First-principles data

Si3As4 (space group P-43m), (211) surface by r²SCAN+rVV10 (remark: may be polar) → surface energy 1.0 J/m2
Ba2Ni3N2 (space group Aea2, no. 41), (120) facet by DFT (r2SCAN) → surface energy 0.8 J/m2
MgCoAl4 (space group Pmma, no. 51), (001) facet, treated as non-magnetic by DFT (r2SCAN) → surface energy 1.3 J/m2
HoNiGa4 (space group Cmcm, no. 63), (100) facet, treated as non-magnetic by DFT (r2SCAN) → surface energy 1.2 J/m2
Mn3Ge5Br16 (space group C2/m, no. 12), (11-1) facet by DFT (r2SCAN) → surface energy 0.1 J/m2
Ni5B2 (space group C2/c, no. 15), (11-3) facet, treated as non-magnetic by DFT (r2SCAN) → surface energy 2.6 J/m2
yellow-phase CsSnI3, (012) facet by r²SCAN+rVV10 → surface energy 0.2 J/m2
MgGa2SnAs4 (space group I-42m), (110) surface by r²SCAN+rVV10 → surface energy 0.8 J/m2